DFT results

chromium monogermanide [P2$_{1}$3], +1.5% biaxial strain in (001), no Poisson relaxation | HISS (remark: doubtful) | energy relative to the unstrained cell: 2.899 meV/atom | mean in-plane stress, positive in tension: 1.845 GPa
CuSi [Immm], under 2.5 GPa pressure | r2SCAN+rVV10 | density of states within about 0.2 eV of the Fermi level: 0.238 states/eV per atom | mean Fermi velocity: 8.560 10⁵ m/s
Cu$_{2}$NiSiO$_{4}$ [P2/m], -0.8% [001] uniaxial strain | HLE17 | largest spin moment on one atom: 1.548 μB
In4Si3GeO14 [Pm] | r²SCAN | static dielectric constant: 11
Sr$_{2}$AlAsO$_{6}$ [Fm$\bar{3}$m], +2% [111] uniaxial strain | LDA | calculated band gap: 1.0 eV
LiCuInAlTe4 [I-4], +2% uniaxial strain along [110] | PBEsol (remark: doubtful) | static dielectric constant: 11
CaMg$_{3}$H$_{4}$N$_{4}$ [P2] | r²SCAN | formation energy: -0.7 eV/atom
ordered Mo$_{0.75}$W$_{0.25}$N [P$\bar{6}$m2] | PBEsol+DMFT | calculated band gap: 0.0 eV